## quartz (silicon(IV) oxide) (P3_221, trigonal), C_Si–Ge_Si, charge -1, spin 1/2, about C1 symmetry, nucleus: O with 1 Si at 1.60 Å and 1 Ge at 1.81 Å, 1.81 Å from the atom with the most spin
r2SCAN on HSE06 geometries results
remark: this charge is never the stable one; in a test radical the isotropic part was over 25% off the all-electron value
¹⁷O isotropic hyperfine coupling constant: -58.5 MHz
anisotropic part b of the ¹⁷O hyperfine interaction (A∥ = a_iso + 2b): -5.98 MHz

## monoclinic HfO2 (P21/c), Ni on Hf's site, charge +1, spin 1/2, about C1 symmetry, nucleus: O with 3 Hf at 2.04 to 2.17 Å, 2.79 Å from the atom with the most spin
DD-PBE0 on HSE06 geometries results
remark: a lower, rearranged state exists; the ground state is unsure
¹⁷O isotropic hyperfine coupling constant: -6.71 MHz
anisotropic part b of the ¹⁷O hyperfine interaction (A∥ = a_iso + 2b): -6.22 MHz
¹⁷O quadrupolar coupling constant C_Q: 1.19 MHz
atomic spin population (Voronoi partitioning): 0.034 electrons